Simulation summary

Formula  Symmetry  System  Functional  Remark  Top optical phonon [cm-1]
Hf3Zr2TaN6  P3m1, no. 156  -  PET-OMAD-S (machine-learned potential)  without LO-TO splitting  645
CaO6I2  C2/c, no. 15  -  MACE-MPA-0 (machine-learned potential)  without LO-TO splitting  764
C20H20F6O4PS12  P-1, no. 2  under 1.5 GPa  rVV10  without LO-TO splitting  3100
PtTl2F6  P-3m1, no. 164  -  PET-MAD-S 1.6 (machine-learned potential)  without LO-TO splitting  559
Ti5Ru4Al  P4/mmm, no. 123  -  HSE06  without LO-TO splitting  387
La4Ni6Rh2SiGe7  I-42m, no. 121  -  SevenNet-0 (machine-learned potential)  without LO-TO splitting  296
BaCaRuInO6  F-43m, no. 216  -  SevenNet-l3i5 (machine-learned potential)  not the ground state; without LO-TO splitting  777
Ba4CoAu  C2/m, no. 12  -  MACE-MPA-0 (machine-learned potential)  without LO-TO splitting  99
SrPbBi2  P4/mmm  -  PBEsol  without LO-TO splitting  124
La4Tl3  R-3, no. 148  -  r2SCAN  without LO-TO splitting  104
C4H4GaI3N2  P-1  at 2 GPa  r2SCAN+D3(BJ)  without LO-TO splitting  3206
magnesium chloride  -  nanosheet  HSE06  without LO-TO splitting  397
Rh3Ni3Cu2Al8  P4/mmm, no. 123  -  HSE06  without LO-TO splitting  387
Co2PdFe2  C2/m  -  PET-OMat-S (machine-learned potential)  without LO-TO splitting  272
In2AlSe4  I-4, no. 82  -  PET-OMat-S (machine-learned potential)  without LO-TO splitting  335
Ti2Cr2C3  R-3m, no. 166  -  PBEsol  without LO-TO splitting  710
Pb2Cd2STe3  C2/m  -  MACE-MPA-0 (machine-learned potential)  without LO-TO splitting  159
Co2Mn3  C2/m, no. 12  -  MACE-MPA-0 (machine-learned potential)  not the ground state; without LO-TO splitting  184
Nb3Mo2Ru  Cmmm, no. 65  -  PET-OMAD-S (machine-learned potential)  without LO-TO splitting  259
MnNi6In  P4/mmm, no. 123  -  SevenNet-l3i5 (machine-learned potential)  without LO-TO splitting  272
HfMnPd6  P4/mmm  -  PET-OMat-S (machine-learned potential)  without LO-TO splitting  195
ZrW2NbC4  C2/m, no. 12  -  MACE-MPA-0 (machine-learned potential)  without LO-TO splitting  632
KTlBiH  P3m1, no. 156  -  PET-OMat-S (machine-learned potential)  without LO-TO splitting  1115
TlRhS2  R3m  -  PET-OMAD-S (machine-learned potential)  without LO-TO splitting  309